When C12H24Ca2N6NiO24 [P-1] is calculated with r²SCAN+U+rVV10, the computed band gap is 2.64 eV. When Ni7UO2(BO4)2(BO3)2 [Pnnm] is calculated with DFT-HSE06, the computed band gap is 2.32 eV. We ran DFT-HSE06 on the potassium beryllium chromium fluoride KBe2CrF8 [R-3] and found that its computed band gap is 6.06 eV. When NH4(HF)7F [P21/c] is calculated with DFT-HSE06, the computed band gap is 9.98 eV. When the lanthanum palladium copper phosphide LaPdCuP2 [I-4m2] is calculated with DFT-HSE06, the computed band gap is 0.00 eV. We ran DFT-r2SCAN on Sn2Mn6CN [P4/mmm] and found that its computed band gap is 0.00 eV. When intermetallic Sr2Au2Ga [C2/c] is calculated with DFT-r2SCAN, the computed band gap is 0.00 eV. When C10H8Br2Fe [P21] is calculated with DFT-HSE06, the computed band gap is 4.81 eV. We ran DFT-HSE06 on CsPmTiSe4 [P21/m] (remark: 4f levels left out) and found that its computed band gap is 2.53 eV. We ran DFT-HSE06 on MgAg2GeSe4 [I-4] and found that its computed band gap is 1.58 eV. When intermetallic ScTiCoIr [F-43m] is calculated with DFT-r2SCAN, the computed band gap is 0.00 eV. When the lanthanum yttrium boride LaYB12 [Fm-3m] is calculated with DFT-r2SCAN, the computed band gap is 0.00 eV. We ran DFT-HSE06 on PbN3Cl [P21/m] and found that its computed band gap is 3.83 eV. We ran DFT-HSE06 on Rb3CeF8 [I4/mmm] and found that its computed band gap is 0.31 eV. We ran DFT-HSE06 on WKSbO6 [Ima2] and found that its computed band gap is 4.45 eV. When the francium silver zirconium selenide FrAgZrSe3 [Cmcm] is calculated with r²SCAN+rVV10, the computed band gap is 0.63 eV. We ran r²SCAN+U on the calcium silver cobalt fluoride CaAg2CoF6 [P21/c] and found that its computed band gap is 2.21 eV. We ran DFT-HSE06 on NaCa2YCl8 [P2/m] and found that its computed band gap is 6.23 eV. We ran DFT-HSE06 on FrMgGaF6 [Imma] and found that its computed band gap is 8.00 eV. We ran r²SCAN+rVV10 on the potassium cerium magnesium selenide K2Ce2MgSe6 [C2/m] and found that its computed band gap is 1.24 eV. When the gallium titanium vanadium selenide GaTiV3Se8 [R3m] is calculated with DFT-HSE06, the computed band gap is 0.86 eV. When the rubidium thallium tin bromide RbTlSnBr4 [I4mm] is calculated with DFT-HSE06, the computed band gap is 1.50 eV. We ran DFT-HSE06 on the cesium sodium europium fluoride Cs2NaEuF6 [Fm-3m] and found that its computed band gap is 5.21 eV. When AlCsAs2O7 [P-1] is calculated with DFT-HSE06, the computed band gap is 5.43 eV. When CrSr3SbO7 [I4mm] is calculated with GW (G0W0 from r²SCAN), the computed band gap is 1.51 eV. When TlLuBeS3 [Cmcm] is calculated with DFT-HSE06, the computed band gap is 3.04 eV. When RhIrTaO6 [P42nm] is calculated with DFT-HSE06, the computed band gap is 0.90 eV. When the potassium thulium scandium selenide K4Tm3ScSe8 [R-3m] is calculated with DFT-HSE06 (remark: 4f levels left out), the computed band gap is 2.59 eV. We ran DFT-HSE06 on the cesium yttrium tin iodide CsYSnI6 [P312] and found that its computed band gap is 3.43 eV. We ran DFT-HSE06 on chalcopyrite SnCdSb2 and found that its computed band gap is 0.19 eV. We ran DFT-r2SCAN on intermetallic Li3TbBi2 [P-3m1] (remark: 4f levels left out) and found that its computed band gap is 0.00 eV. When Ba12P6N [R-3] is calculated with DFT-HSE06, the computed band gap is 0.00 eV.